First-principles data

At the LDA level, Ru2PtNi (space group Cmmm) (on the lattice of Fe2PtNi) shows a magnetic moment of 0.00 μB/atom.
According to PBEsol, monoclinic Pb5S2Se3 (space group C2/m, No. 12) has a formation energy from the elements of -0.54 eV atom⁻¹.
At the PBE+D3(BJ) level, beta-gallium(II) sulfide ((0001) in-plane biaxial strain of -1.6%) shows a strain energy E_s of 5.193 meV/atom and a mean in-plane stress (negative in compression) of -2.306 GPa.
At the LDA level, B20 ruthenium monosilicide (under uniaxial strain of +1.5% in the [001] direction) shows a strain energy E_s of 1.707 meV/atom and a tension-positive uniaxial stress of 2.824 GPa.